First-principles data

* LiF (100), ligand transfer F* + SiHCl3 → Cl* + SiHFCl2, which hands Cl to a top Li atom (originally bonded to 5 F), surface unit cell of 1.18 nm²: r2SCAN+rVV10 (remark: the saddle may be that of another motion) zero-point vibrational energy correction to the barrier from the adsorbed state 0.02 eV, ZPE(TS) − ZPE(separated reactants) 0.03 eV